DFT results

Task: estimate the HSE06 result for Ca2CdO3 (space group P-3m1).
Answer: theoretical band gap 3.69 eV

Q: What does r²SCAN+SOC give for TaZrCN (space group R3m)?
A: The theoretical band gap is 0.00 eV.